{"formula": "double perovskite strontium copper tellurate(101) slab", "xc": "r²SCAN", "surface formation energy [J/m2]": 1.02}
{"formula": "rhombohedral HoIr3Ge7(01-12) slab", "sg": "R-3c", "xc": "r²SCAN+rVV10", "surface formation energy [J/m2]": 1.68}